First-principles data

| Crystal | Space group | Case | Method | Result |
|---|---|---|---|---|
| Cu3Bi | P63/mmc | lattice fixed to that of Cu3Sn | optB88-vdW | density of states within about 0.2 eV of the Fermi level 0.263 states/eV per atom |
| TiMnInC | P63mc | - | r2SCAN meta-GGA | density 6.626 g/cm³; mean distance to the nearest neighbour 2.293 Å; lattice constant a 3.120 Å; lattice constant c 13.66 Å; mean distance from the Mn site to its 3 nearest neighbours 2.095 Å |
| BaCaPBr | R-3m | - | SevenNet-0 (machine-learned potential) | bulk modulus 26 GPa |
| Ta3Cr2 | I4/mmm | - | r²SCAN+rVV10 | theoretical band gap 0.00 eV |
| tetragonal ZnV2O4 | - | +1% (100) biaxial strain | GGA-PBEsol | magnetic moment 0.00 μB per atom |
| FeIr6Cu | P4/mmm | -1.2% [110] uniaxial strain | PBEsol+DMFT | largest lasting moment of a d shell in the paramagnet 1.065 μB; largest instantaneous moment of a d shell 2.106 μB; mass enhancement of the quasiparticles 1.262 |
| SrAu3Pb | P4/nmm | - | PBEsol+D3(BJ) | density of states within about 0.2 eV of the Fermi level 0.419 states/eV per atom |
| MgNa2SiSe4 | I-42m | - | DFT-LDA | theoretical band gap 1.38 eV |